Computed values

With DFT-r2SCAN, we obtain for cubic Bi4Si3 (P-43m) a density ρ of 6.968 g/cm³, a mean NN distance of 2.727 Å, a cell length a of 6.030 Å and a mean bond length between the Bi site and its 3 nearest neighbours of 2.727 Å. Calculations on rhombohedral CNb2Se2 (R-3m) (input structure in space group R-3m) with r2SCAN+D3(BJ) yield a density ρ of 6.843 g/cm³, a mean NN distance of 2.391 Å, a cell length a of 3.321 Å, a c lattice constant of 27.11 Å and a shortest Nb–X distance (X any atom) of 2.241 Å.